Calculated properties

compound; space group; system; method; remark; electron effective mass m* [m_0]
Ta3SbO10; #6; +1.6% [100] uniaxial strain; TPSS; -; 1.29
Sn2ZnO3; #35; -; r2SCAN+D3(BJ); -; 0.49
Hf3ZrO8; #115; -; DFT (PBEsol); -; 0.96
Pb2ZrTiO6; Amm2; -1% uniaxial strain along [100]; vdW-DF-C09; -; 0.31
SnGeSi2O8; #65; -1.6% (001) biaxial strain; RPBE+D3; -; 0.29
Mo2S3Se; #156; -1.5% (0001) biaxial strain; PBE+D3(BJ); -; 0.51
Rb2PtC2; #164; in the unit cell of K2PtC2; PW91; -; 0.31
Ca2BiTaO6; #25; -; DFT (PBE); -; 2.01
Ba3ZrTi2O9; #25; -; SCAN; -; 0.81
HfZrSn2S8; Pm; +1% biaxial strain in the (001) plane; r2SCAN+D3(BJ); -; 0.81
W3MoSe8; #25; -; GLLB-SC; doubtful; 0.72
LaYAl2O6; P4/mmm; +2.25% shear strain between [110] and [001]; vdW-DF-cx; -; 0.50
SiGe5N8; #6; +1% (001) biaxial strain; vdW-DF2; -; 0.29
LiSe2O2Cl; #44; -; PBE+D3(BJ); -; 1.56
Mg3CdZn2O6; #6; -; DFT (r2SCAN); -; 0.27
TaNbO5; #11; -; DFT (PBE); -; 0.58
hexagonal sodium antimonide; -; -0.75% (0001) biaxial strain; DFT (PBEsol); -; 0.07
Zr2Se3S; -; 2D sheet, under an in-plane biaxial strain of +1.5%; MS2; -; 0.47
Al4Se3S; #8; -; r2SCAN+rVV10; doubtful; 0.47
Sn2SSe3; #164; under 1.5 GPa; PBE+D3(BJ); -; 0.25
orthorhombic magnesium silicon nitride; -; +2% (010) biaxial strain; PBE+D3; -; 0.34
GeTiO4; #149; -1% (0001) biaxial strain; DFT (PBEsol); -; 1.78
Bi3PO7; #2; -; DFT (PBE); -; 0.67
SnGeSi4O12; C2; +1% biaxial strain in the (001) plane; revPBE+D3; -; 0.70